- Bi3S3O2 (space group No. 139), ε_biax = +2.4% in the (001) plane, all other strains zero: HSE06+D3(BJ) lowest zone-centre optic mode frequency (negative when imaginary) -67.98 cm⁻¹
- Cu3BiS4 (space group P-43m): GGA-PBEsol lowest zone-centre optic mode frequency (negative when imaginary) 51.91 cm⁻¹